Computed values

Calculations on the Mo(CO)3 adsorbate on the Si termination of hexagonal MoSi2(10-11) with rev-vdW-DF2 yield a shortest interfacial Mo–Si bond, adsorbate Mo to surface Si of 2.53 Å, a shortest Mo(adsorbate)–Mo(surface) bond length of 3.07 Å, a r_max(Mo–C), adsorbate-internal bonds of 2.02 Å and a r_max(C–O), adsorbate-internal bonds of 1.16 Å.